Computed values

[DD-RSH-CAM with spin-orbit coupling] YBi₂AlO₆ (R3): theoretical E_gap = 4.32 eV